Simulation summary

As measured, ZnO (wurtzite, P63mc) at ambient pressure has a bulk modulus of 142.6 GPa. With PET-OMAD-S (machine-learned potential), we obtain for B4 ZnO (P = 4 GPa) a bulk modulus K of 160 GPa.
With DFT-PBE, we obtain for TaWNb<sub>2</sub> (#225) (lattice parameters set to TaWMo<sub>2</sub> values) a calculated electronic band gap of 0.00 eV.